Simulation summary

## PbAsF5 (P1)
DFT (r2SCAN) results
distance between the nearest arsenic and fluorine atoms: 1.76 Å
distance between the nearest lead and fluorine atoms: 2.41 Å

## Sc4Ag2AuIn (R-3m)
DFT (r2SCAN) results
distance between the nearest scandium and gold atoms: 2.83 Å
distance between the nearest scandium and silver atoms: 2.90 Å
distance between the nearest scandium and indium atoms: 3.03 Å

## Ni3Cu (Cmmm)
DFT (r2SCAN) results
d_NN(Cu–Cu): 2.46 Å
d_NN(Ni–Ni): 2.46 Å

## Ni4ZnSi (C2/m)
DFT (r2SCAN) results
distance between the nearest nickel and silicon atoms: 2.30 Å
distance between the nearest nickel and zinc atoms: 2.46 Å

## TlCrPuO6 (P-31c)
DFT (r2SCAN) results
distance between the nearest chromium and oxygen atoms: 1.95 Å
distance between the nearest plutonium and oxygen atoms: 2.08 Å
distance between the nearest thallium and oxygen atoms: 2.28 Å

## CeCoSiH (P4/nmm)
DFT (r2SCAN) results
distance between the nearest cobalt and silicon atoms: 2.26 Å
distance between the nearest cerium and hydrogen atoms: 2.38 Å

## Fr2AgBiF6 (Fm-3m)
DFT (r2SCAN) results
distance between the nearest bismuth and fluorine atoms: 2.26 Å
distance between the nearest silver and fluorine atoms: 2.45 Å
distance between the nearest francium and fluorine atoms: 3.33 Å

## MgZr3Ru2 (P4/mmm)
DFT (r2SCAN) results
distance between the nearest zirconium and ruthenium atoms: 2.82 Å
distance between the nearest magnesium and zirconium atoms: 3.03 Å